When an O atom (bonded to 2 Ga and 1 Zn; 3.26 Å from the defect) (the higher in coupling of 2 such) at an O vacancy (charge +2; the missing O was bonded to 3 Ga; nearest metals Ga at 2.4 Å, Ga at 2.5 Å, Ga at 2.6 Å, Ga at 2.8 Å and Zn at 3.0 Å) in a-Ga-Zn-O (cation ratio Ga:Zn = 2:1) is calculated with r²SCAN (remark: such values missed their lab check; a learned potential made the glass; includes a lasting rearrangement of the glass), the oxygen-17 quadrupolar coupling C_Q is 4.23 MHz and the asymmetry parameter of the nuclear quadrupole interaction is 0.79.